DFT results

CuPd₄Se (space group C2/m)
functional: WC
remark: doubtful: it includes the strain energy of another functional's geometry
ΔHf: -0.06 eV per atom

TaMoIrRh (space group Pmmm)
functional: r2SCAN meta-GGA
ΔHf: -0.44 eV per atom

Mg₃Be₂Se₂Te₃ (space group Imm2)
functional: DFT (PBEsol)
ΔHf: -0.69 eV per atom

HfPdPtAl (space group F-43m)
functional: HSE06 hybrid DFT
ΔHf: -1.10 eV per atom

La2ZnSi (space group P4/mmm)
functional: RPA@r²SCAN
remark: doubtful: it includes the strain energy of another functional's geometry
ΔHf: -0.41 eV per atom

Nb₂TaMo (space group Fm-3m)
functional: SevenNet-l3i5 (machine-learned potential)
ΔHf: -0.06 eV per atom

IrCu₅ (space group P4/mmm)
functional: r²SCAN+SOC
ΔHf: 0.07 eV per atom

Ba₅P₂OSe (space group P4/mmm)
functional: WC
remark: doubtful: it includes the strain energy of another functional's geometry
ΔHf: -1.51 eV per atom

Al₃N₂As (space group R32)
functional: rVV10
ΔHf: -0.66 eV per atom

W3SeS (space group Cmcm)
functional: r²SCAN+D3(BJ)
ΔHf: 0.05 eV per atom

CaAu₄In₂ (space group I4/mmm)
functional: PET-OMAD-S (machine-learned potential)
ΔHf: -0.42 eV per atom

Ni₅Ge (space group Cmme), ferromagnetically ordered
functional: DFT (PBEsol)
ΔHf: -0.20 eV per atom